Within rev-vdW-DF2//r²SCAN+rVV10, the reaction Al(NH3)* + 3 F* → Al vacancy + AlF3(NH3)(g) at a top Al atom (originally bonded to 5 F) on α-AlF3(01-12) at the pentacoordinated surface site (periodic surface cell, 1.92 nm² in area) (remark: not checked against measurements) is found to have an E_des of the etch product of 5.35 eV.

the Al(111)/w-Al0.67Sc0.33N(0001)/Al(111) capacitor in short circuit (8 cation planes thick, ordered alloy with zigzag chains of the rarer cation, fcc Al strained to fit the film, abrupt single-domain model, with 2/3 N added for each outermost cation at its top interface, polarized away from the top interface, at the interface that the polarization points toward) was studied in r²SCAN+rVV10 (remark: not checked against measurements; an electrode reconstructed), where its distance along the interface normal from the film's last cations to the 1st electrode layer equals 2.69 Å, its intralayer buckling of the electrode's 1st layer equals 0.05 Å, its total Bader charge in the interface-side half of the electrode slab equals -2.61 e/nm², its average net charge on the film's outermost nitrogen atoms from Bader analysis equals -2.24 e and its max. height of film N above the film's terminating cation layer equals -0.51 Å.

Within HSE06 on r²SCAN geometries, an O atom (neighbours Ga at 1.96 Å (which has 5 O), In at 2.08 Å (4 O), Zn at 2.24 Å (5 O), In at 2.26 Å (6 O); 3.51 Å from the defect) at an O vacancy (charge +1; the missing O was bonded to 2 In and 1 Ga; nearest metals In at 2.0 Å, In at 2.1 Å, Ga at 2.3 Å, Ga at 3.5 Å and In at 3.8 Å) in amorphous InGaZnO4 (cooled at 270 K/ps) (remark: a learned potential made the glass; this form is never the stable one in HSE06) is found to have a s contribution to the local spin moment in the PAW sphere of 0.007 electrons and a p-electron spin moment of the atom within its PAW sphere of 0.083 electrons.

Within scalar-relativistic PBE0, the isolated neutral Zn–Ag diatomic system (lowest state found, referenced to the free atoms) (remark: not checked against measurements) is found to have a pair interaction energy at an interatomic distance of 2.2 Å of -0.067 eV and a pair interaction energy at an interatomic distance of 2.4 Å of -0.412 eV.

Within r²SCAN+rVV10, Hf0.5Zr0.5O2:Mg (Pca2₁, 3.12% cation-site substitution, 1.56% of O sites vacant for charge balance) ((111)-oriented film at +3% epitaxial strain, biaxial, one Zr16Hf15MgO63 special quasirandom structure, uniform switching in which polar layers become spacers and vice versa) (remark: this method missed its lab check; another path to the same state is lower; real films switch at far lower fields) is found to have a forward intrinsic coercive field (maximum-slope estimate from the switching path) of 11.4 MV/cm and an Ec,int from the path's maximum slope, backward direction of 10.0 MV/cm.

the aqueous equilibrium C2H10N2²⁺ ⇌ C2H9N2⁺ + H⁺ (ligand, in any protonation state: ethylenediamine) was studied in ωB97M-V/C-PCM//B3LYP-D4 with no outer waters and a literature proton hydration energy (remark: the same calculation in ωB97M-V/SMD missed its lab check), where its ionisation constant pKa at 25 °C equals 0.1.

P on the O site (P_O) in α-quartz SiO2 (space group P3_221, no. 154) (charge +1, spin 1, about C1 symmetry, nucleus: Si with 3 O at 1.58 to 1.60 Å and 1 P at 2.21 Å, 2.21 Å from the atom with the most spin) was studied in PBEsol on HSE06 geometries (remark: the ground state is unsure), where its spin density integrated over the atom's Voronoi cell equals 0.049 electrons.

Within r²SCAN on HSE06 geometries, Au on the Si site (Au_Si) in β-Si3N4 (charge -2, spin 1/2, about C1 symmetry, nucleus: Si with 4 N at 1.67 to 1.75 Å, 3.14 Å from the atom with the most spin) is found to have a spin density integrated over the atom's Voronoi cell of 0.011 electrons.

an isolated pair of neutral Cs and Pt atoms (lowest electronic state found, relative to the separate atoms) was studied in scalar-relativistic LDA (remark: not checked against measurements), where its pair interaction energy at an interatomic distance of 0.9 Å equals 541.0 eV, its pair interaction energy at an interatomic distance of 1 Å equals 338.1 eV and its pair interaction energy at an interatomic distance of 1.1 Å equals 212.0 eV.

Within DFT-HSE06, Al on the Si site (Al_Si) in hafnon (HfSiO4) (charge 0, spin 1/2, about Cs symmetry, nucleus: Hf with 8 O at 2.09 to 2.35 Å, 2.35 Å from the atom with the most spin) (remark: a lower, rearranged state exists) is found to have a spin density integrated over the atom's Voronoi cell of -0.009 electrons, an atomic p spin population ρp (PAW sphere) of -0.001 electrons and a d contribution to the site's PAW-sphere spin magnetisation of -0.008 electrons.

ZrO2:La (Pca2₁, 6.25% cation-site substitution, 1.56% of O sites vacant for charge balance) (0 GPa, Zr30La2O63 quasirandom supercell, single configuration) was studied in r²SCAN+rVV10, where its effective coordination of La atoms equals 6.6, its mean La bond length equals 2.396 Å, its effective coordination of Zr atoms equals 6.6, its mean Zr bond length equals 2.144 Å, its effective coordination of O atoms equals 3.3 and its mean O bond length equals 2.149 Å.

The jump of one host Al atom into a neighboring Al vacancy in NiAl (space group Pm-3m) (2.86 Å jump with fractional vector 1, 0, 0) was studied in RPBE (remark: not checked against measurements), where its forward hop barrier equals 1.29 eV.

H_i in a-In-Ga-Zn-O (In:Ga:Zn = 1:3:2) (site mean) was studied in DFT-HSE06 (remark: a learned potential made the glass; probably too shallow; leaves out levels buried in the valence band, so may be too shallow), where its position of the filled H Kohn–Sham state relative to the CBM at charge -1 equals -2.28 eV.

gaseous [W(NMe2)5]2 was studied in PBE0-D3(BJ) (remark: a ground state's spin is unsure), where its singlet–triplet gap, E(triplet) − E(singlet) equals 0.0 kJ/mol.

S in place of one Ti atom 1.3 Å below the Al-terminated γ-TiAl(110) surface (indices of the four-atom cell) was studied in r²SCAN+rVV10 on rescaled rev-vdW-DF2 geometries (remark: the same calculation in rev-vdW-DF2 missed its lab check on pure metals; the slab may have a lower magnetic state), where its E_f(S_Ti) referenced to H2S(g) − H2(g) and solid Ti equals 0.06 eV and its energy of segregation from the corresponding site 4.2 Å deep to this site (negative if favorable) equals -0.29 eV.

The reaction ZnCl* + F* → Zn vacancy + ZnFCl(g) at a top Zn atom (originally bonded to 4 F and 1 O) on fluorinated (10-10) facet of wurtzite-phase ZnO carrying 11.9 F per square nanometre (periodic surface cell, 1.34 nm² in area) was studied in HSE06-D3(BJ)//r²SCAN+rVV10 (remark: not checked against measurements; the surface is metastable, as it has a lower form), where its E_des of the etch product equals 2.56 eV.

the Pt(111)/w-Zn0.67Mg0.33O(0001)/Pt(111) capacitor in short circuit (8 cation layers, cation-ordered alloy with the minority species in zigzag chains, face-centered cubic Pt strained into lattice match with the film, sharp-interface monodomain model, layers indexed from the interface at the tail of P) was studied in r²SCAN+rVV10 (remark: not checked against measurements), where its polar cation–anion off-centring along the film normal in cation layer 1 equals 0.55 Å, its polar cation–anion off-centring along the film normal in cation layer 2 equals 0.62 Å, its polar cation–anion off-centring along the film normal in cation layer 3 equals 0.62 Å, its polar cation–anion off-centring along the film normal in cation layer 4 equals 0.62 Å, its polar cation–anion off-centring along the film normal in cation layer 5 equals 0.62 Å and its polar cation–anion off-centring along the film normal in cation layer 6 equals 0.62 Å.

non-polar orthorhombic (Pbcn) HfO2 with Sm on 6.25% of the cation sites and compensating vacancies on 1.56% of the O sites (stress-free, one quasi-random Hf30Sm2O63 cell) was studied in r²SCAN+rVV10 (remark: not checked against measurements), where its total energy relative to the ferroelectric orthorhombic phase (Pca21) equals 90.3 meV per formula unit.

the loss of one H atom from adsorbed CH2C(CH)OH to the Ni(111) surface, leaving CHC(CH)OH* and H* was studied in r²SCAN+rVV10//rev-vdW-DF2 (remark: the same calculation in rev-vdW-DF2 missed its lab check), where its transition-state energy relative to the adsorbed reactant equals 0.53 eV.

Within DFT-PBEsol, a Ti vacancy in a stack of monoclinic ZrO2(010) between TiN(001) electrodes with 5.5 more O per nm² (interface 1, first electrode layer from the oxide, 5 nitrogen and 1 oxygen neighbours, N = 9.2×10¹³ cm⁻²) (remark: one site in one model; not checked against measurements) is found to have a formation energy at the electrode's Fermi level (against hcp Ti) of 5.04 eV.

An O atom (bonded to 1 In, 1 Ga and 1 Zn at 1.82 to 2.09 Å) in amorphous oxide with a metal composition of In:Ga:Zn = 1:1:2 (sample 6, generated by quenching, no defect introduced) was studied in LAK on r²SCAN geometries (remark: such values missed their lab check; a learned potential made the glass), where its C_Q(¹⁷O) equals 4.31 MHz.

Within r²SCAN+rVV10, OH on a fluorinated monoclinic HfO2(001) slab with 7.6 F in bridging sites per nm² (adsorbed as the whole molecule, 0.95 per square nanometre) (remark: one of several forms of this termination; the surface is metastable, as it has a lower form) is found to have a net Bader charge of the adsorbate of -0.28 e, an adsorbate-induced shift of the vacuum level of -0.28 eV and a magnitude of the net Hirshfeld spin moment on the adsorbate of 0.55 μB.

layered hexagonal (held flat) Al0.67Sc0.33N with Ga on 8.33% of the cation sites (clamped to the wurtzite phase's (0001) plane at 0% biaxial strain, one quasi-random Al28Sc16Ga4N48 cell) was studied in r²SCAN+rVV10, where its volume per cation equals 20.90 Å³, its c/a ratio equals 1.385 and its mean in-plane stress (tensile positive) equals -25.0 GPa.

Within RPBE ΔSCF on r²SCAN+rVV10 geometries, an Al atom (bonded to O and 2 C, and to 2 Ru of the surface) of intact adsorbed AlMe2(OiPr) on bare RuAl(110) surface (surface coverage 1.00 nm⁻²) (remark: its lab check passed, but had no case like this; its calibration, in a metal, may not carry over; at best metastable, as a reacted form is lower) is found to have an Al 2p3/2 core-level binding energy relative to EF (calibrated against one experimental peak) of 72.75 eV.